Simulation summary

We ran LDA on Ba$_3$MgGe$_2$ (space group Pn-3m, #224) (remark: doubtful: the cell and its end members may not have kept one structure) and found that its energy of mixing from Mg2Ge and Ba2Ge in the Fm-3m structure is 132.3 meV/atom.